First-principles data

Within PET-OMat-S (machine-learned potential), a Sn dopant on a Ga site in ordered InGa₀.₅Al₀.₅O₃ (space group No. 146) (on 1 of 4 sublattice sites) is found to have a substitutional energy of 1.33 eV.

A Si dopant on a Ga site in ordered In₀.₅Ga₀.₅As₀.₅Sb₀.₅ (space group No. 160) (on 1 of 7 sublattice sites) was studied in DFT (PBEsol), where its substitutional energy equals 1.14 eV.

A Ni dopant on an Au site in AuLi₃ (space group No. 225) (on 1 of 8 sublattice sites) was studied in DFT (r2SCAN) (remark: doubtful: it includes the strain energy of another functional's geometry), where its substitutional energy equals 2.25 eV.

An Al dopant on a Ge site in Ba₂Ge (space group No. 62) (on 1 of 8 sublattice sites) was studied in DFT (PBEsol), where its substitutional energy equals 1.62 eV.